| crystal | space group | system | method | remark | result |
|---|---|---|---|---|---|
| Cd6S4SeTe | P3m1 | - | PET-OMat-S (machine-learned potential) | - | average volume per atom 28.3 Å³/atom |
| tetragonal RuNi2Cu2Al5 | P4mm | - | r2SCAN | - | average DOS within approximately ±0.2 eV of the Fermi level 0.251 states/eV per atom; isotropic shear modulus μ (Hill approximation) 92.43 GPa; Young's modulus (Voigt–Reuss–Hill average) 233.6 GPa; C11 247.4 GPa; C12 133.0 GPa; C13 114.4 GPa |
| rhombohedral Sc4Co2PdZn | R-3m | spin-restricted | PBEsol | - | average volume per atom 16.1 Å³/atom |
| trigonal BaTaIrO6 | P312 | - | r2SCAN | - | average volume per atom 15.6 Å³/atom |
| FeHgO | C2/m | spins ferromagnetic | PBEsol | - | magnetization M 0.98 μB per atom |
| tetragonal Ba2TiSnO6 | P4/mmm | P4/mmm ordered phase, 33% dissimilar pairs | HSE06 | - | calculated density 6.698 g/cm3; ⟨dNN⟩ 2.162 Å |
| tetragonal GdMnRuSi2 | I-4m2 | cell parameters taken from GdMnRuGe2 | PBEsol | - | average DOS within approximately ±0.2 eV of the Fermi level 0.369 states/eV per atom; spin polarization around the Fermi energy -24.95 %; largest atomic spin magnetic moment 6.824 μ_B |
| monoclinic Rh10SnGe5 | Pm | - | r2SCAN | - | lattice parameter a 5.537 Å; b-axis length 3.995 Å; cell parameter along the c axis 10.44 Å; calculated density 10.88 g/cm3; ⟨dNN⟩ 2.459 Å; conventional unit cell angle β 92.94 ° |
| Mg2CdZnO4 | P3m1 | -1.2% biaxial strain in the (0001) plane | HSE06 | - | calculated band gap 2.21 eV |
| monoclinic CuAlSSe | C2 | - | PBEsol | doubtful: it relaxed to a cell whose proportions differ from the given one's by over 8% | calculated band gap 1.29 eV |
| SrMgZnF6 | P312 | -0.5% biaxial strain in the (0001) plane | PBEsol | - | average volume per atom 13.8 Å³/atom |
| SrTiP2O8 | C2/c | - | mBEEF | doubtful: it includes the strain energy of another functional's geometry | E_form -3.06 eV atom⁻¹ |
| orthorhombic C10H6As4O4 | Fmmm | - | LDA | - | average volume per atom 13.4 Å³/atom |
| monoclinic Ge3Si4C3 | Cm | - | r2SCAN-L | - | calculated band gap 0.00 eV |
| orthorhombic In3Ga3PSb5 | Pmm2 | - | r2SCAN | doubtful: it includes the strain energy of another functional's geometry | E_form 0.05 eV atom⁻¹ |
| tetragonal PuNTe | P4/nmm | (001) in-plane biaxial strain of +3% | r2SCAN | - | average DOS within approximately ±0.2 eV of the Fermi level 0.572 states/eV per atom; spin polarization around the Fermi energy 28.78 %; largest atomic spin magnetic moment 4.066 μ_B |